First-principles data

formula; symmetry; method; result
ZnCdTe2; Cm; DFT-PBEsol; theoretical band gap 0.85 eV
AlInPd₂; #194; MACE-MPA-0 (machine-learned potential); lowest optical phonon at the zone centre (negative if imaginary) 62.06 cm⁻¹